Computed values

Compound  Case  Method  Remark  Segregation energy from a substitutional site in bulk Mo (negative if bound) [eV]
Au impurity at the bcc Mo Σ7 (321)[-111] symmetric tilt GB  substitutional at the most compressed Mo site, one solute per 0.93 nm²  r2SCAN  this method missed its lab check  -1.05